{"formula": "Pd4Se2Te3S3", "sg": "P1", "xc": "MS-PBEl", "remark": "doubtful: it includes the strain energy of another functional's geometry", "formation energy referenced to the P21 phases of Pd2SeS3 and Pd2SeTe3 [meV per atom]": 71.13}